Simulation summary

ScGaO3 (space group C2/c), neutral O vacancy (V_O), site 8f at 0.14 0.42 0.61, O-rich by r2SCAN -> ΔEf without atomic relaxation 5.44 eV, Δμ_tot 0.0 Bohr magnetons